{"compound": "Ru(0001)", "method": "r²SCAN+rVV10", "d-band centre of top-layer Ru relative to the Fermi level [eV]": -1.57}